[DFT (PBEsol)] caesium disulfate [P1]: ΔEf = -1.77 eV per atom
[r2SCAN meta-GGA] Ni2ScSi2 [I4/mmm]: ΔEf = -0.81 eV per atom